| Crystal | Space group | System | Theory | Remark | Result |
|---|---|---|---|---|---|
| Ga₂AlBAs₄ (010) surface | Cm | 3.8 Å slab | HISS | - | calculated band-gap energy 2.5 eV |
| ScZr₂Co | - | (100)-oriented film, ~9 Å thick, indexed on the ordered crystal's axes | HSE | - | calculated band-gap energy 0.0 eV |
| CuSbSnS₄ | Imma | phosphorus substituting for antimony (PSb), substituted fraction x = 1/4 | HSE | doubtful: it includes the strain energy of another functional's geometry | substitutional energy 0.7 eV |
| ilmenite CdSnO₃ | R3̄ | ruthenium substituting for tin (RuSn), substituted fraction x = 1/8 | HSE | - | calculated gap between the highest occupied and lowest unoccupied levels 1.252 eV; total spin moment m_s of the cell 2 μB; maximum site-projected spin moment 1.621 μB |